Formula; System; Theory; Remark; Average O–Nb ICOHP of added O bonded to 3 Nb [eV]; ICOBI bond index of the O–Nb bonds, averaged over added O with Nb coordination number 3
initially bare Nb(110), after adsorbing 1.1 O per nm²; 0.92 nm² cell; r2SCAN+rVV10; from a provisional projection; -4.37; 0.59